DFT results

Sb_Ti in intermetallic Ti2Ag (space group I4/mmm, tetragonal) (substituted fraction x = 1/18) was studied in BEEF-vdW, where its DOS near EF (about ±0.4 eV) equals 0.884 states/eV per atom. intermetallic Sr2AgPdAu8 (space group P-6m2, hexagonal) was studied in DFT-r2SCAN, where its cell parameter a equals 5.625 Å, its cell length c equals 9.194 Å, its crystallographic density Dx equals 12.95 g cm⁻³, its mean nearest-neighbour (NN) spacing equals 2.878 Å and its average distance from Au to its 6 nearest neighbors equals 2.811 Å. intermetallic BaIrNiCu (space group R3m, rhombohedral) was studied in DFT-r2SCAN, where its theoretical bandgap equals 0.00 eV. Within rev-vdW-DF2, the (010) face of Pd8GaTe2 (palladium gallium telluride) (space group P-1, triclinic) (slab thickness = 12.0 Å) is found to have a DOS near EF (about ±0.2 eV) of 0.534 states/eV per atom. Within PBEsol+DMFT, AlB2-type VB2 (space group P6/mmm) is found to have a long-time d-shell moment in the paramagnet (maximum over sites) of 0.141 Bohr magnetons and a largest instantaneous d-shell magnetic moment of 1.758 Bohr magnetons. Ga_Si in MnFeSi2 (manganese iron silicide) (space group Fm-3m, cubic) (substituted fraction x = 1/16) was studied in DFT-r2SCAN, where its DOS near EF (about ±0.4 eV) equals 0.759 states/eV per atom. ordered Ga0.5Al0.5As0.5Sb0.5 (010) (space group Cm, monoclinic) (slab thickness = 8.0 Å) was studied in DFT-PBEsol, where its surface energy γ equals 0.56 J/m2. Ta substituting for Nb in YNbN2 (space group P63/mmc) (1 in 8) was studied in DFT-HSE06 (remark: doubtful: the average over energy may be far from the value at the Fermi level itself, and can even change the other way), where its DOS near EF (about ±0.4 eV) equals 0.010 states/eV per atom. Ni_Al in intermetallic Y3ZnAl2 (space group P4/mmm, tetragonal) (substituted fraction x = 1/8) was studied in DFT-r2SCAN, where its cell parameter a equals 3.565 Å, its cell length c equals 10.83 Å, its ⟨d⟩ from the doped site to its 8 NNs equals 3.008 Å and its relative variation of the volume per atom equals -0.721 %. Neutral V_Cs (site 1 of 2) in Cs2Sn2O3 (cesium tin oxide) (space group R-3m, rhombohedral) (pure-element reservoirs, 28-atom supercell) was studied in r2SCAN+rVV10, where its formation enthalpy equals 3.30 eV. layered MoLiO2 (space group R-3m, rhombohedral) was studied in SOGGA (remark: doubtful: it includes the strain energy of another functional's geometry), where its heat of formation equals -1.93 eV per atom. Within DFT-PBEsol, ordered Ba0.5Sr0.5ZnSi0.5Sn0.5 (11-20) (space group P3m1, trigonal) (slab thickness = 6.7 Å) is found to have a surface energy γ of 0.90 J/m2. Zr_Mn in CrB-type manganese monoboride (substituted fraction x = 1/12) was studied in DFT-r2SCAN, where its energy of substitution equals 1.20 eV. Hf4ZnC2Sb (space group P-6m2) was studied in SG4, where its DOS near EF (about ±0.4 eV) equals 0.482 states/eV per atom. Neutral F_i in ScInCrF6 (scandium indium chromium fluoride) (space group C2, monoclinic) (27-atom simulation cell) was studied in DFT-PBEsol (remark: doubtful), where its theoretical maximum bandgap in the neighbourhood of the Fermi energy equals 0.920 eV. Si_B in SrBa2B2O6 (space group R-3m, rhombohedral) (substituted fraction x = 1/8) was studied in DFT-r2SCAN, where its net spin magnetization integrated over the cell equals 1 Bohr magnetons and its largest on-site spin moment equals 0.075 Bohr magnetons.